Calculated properties

Formula & Space group & Theory & Result \\
\hline
ordered Mg$_{0.5}$Zn$_{0.5}$Se & R3m & SevenNet-0 (machine-learned potential) & Hill shear modulus 19.03 GPa; Young's modulus E in the Hill approximation 50.73 GPa; elastic stiffness coefficient c$_{11}$ 80.75 GPa; elastic stiffness coefficient c$_{12}$ 37.25 GPa; elastic stiffness coefficient c$_{13}$ 31.91 GPa; elastic stiffness coefficient c$_{33}$ 93.23 GPa \\
Ba$_3$Pd$_2$P$_4$ & C2/m & DFT-PBEsol & Hill shear modulus 38.98 GPa; Young's modulus E in the Hill approximation 99.43 GPa; VRH Poisson's ratio 0.275; polycrystalline longitudinal sound velocity 4.584 km s⁻¹; S-wave velocity of the polycrystalline material 2.552 km s⁻¹; θ$_D$ from the mean sound velocity 297.2 K \\
CaCrRh$_2$ & P4/mmm & PET-OMat-S (machine-learned potential) & Hill shear modulus 43.72 GPa; Young's modulus E in the Hill approximation 116.3 GPa; elastic stiffness coefficient c$_{11}$ 166.3 GPa; elastic stiffness coefficient c$_{12}$ 90.35 GPa; elastic stiffness coefficient c$_{13}$ 88.61 GPa; elastic stiffness coefficient c$_{33}$ 163.1 GPa \\
CaAu$_5$ & P6/mmm & DFT-r2SCAN & Hill shear modulus 31.86 GPa; Young's modulus E in the Hill approximation 87.28 GPa; elastic stiffness coefficient c$_{11}$ 158.1 GPa; elastic stiffness coefficient c$_{12}$ 82.92 GPa; elastic stiffness coefficient c$_{13}$ 83.78 GPa; elastic stiffness coefficient c$_{33}$ 190.5 GPa \\